{"compound": "Yb2MgS4", "space_group": "Fd-3m", "system": "(110) surface, ending in 0.5 S (out of YbS2) over YbMgS2, from the bulk band edges", "method": "r2SCAN meta-GGA", "E_vac − E_CBM [eV]": 6.50}